DFT results

clean Ru(0001) vs. amorphous SiO2 with 4.1 OH/nm², initial uptake of RuO4 after the inhibitor thiophene (100 Pa; a layer with a one-molecule gap in each cell wherever it stays), precursor supplied at 10 Pa; transition-state theory on optB88-vdW//r2SCAN+rVV10 (no better than guessing on published processes) (remark: r2SCAN+rVV10 missed its lab check on sticking probabilities; first steps on ideal surfaces, not a film's selectivity; one patch of a glass that a learned potential made; the limits are for a further step that takes 1 s or no time; the slab has a lower form; this approach missed its lab check on selectivity; uptake on Ru(0001) may be too high); lower limit of log_10[R_uptake(Ru(0001))/R_uptake(SiO2)] at 150 °C: 10.1; lower limit of log_10[R_uptake(Ru(0001))/R_uptake(SiO2)] at 250 °C: 9.0; lower limit of log_10[R_uptake(Ru(0001))/R_uptake(SiO2)] at 350 °C: 8.2; orders of magnitude by which uptake on Ru(0001) is faster than on SiO2 at 150 °C, upper limit: 22.2; orders of magnitude by which uptake on Ru(0001) is faster than on SiO2 at 250 °C, upper limit: 21.1; orders of magnitude by which uptake on Ru(0001) is faster than on SiO2 at 350 °C, upper limit: 20.3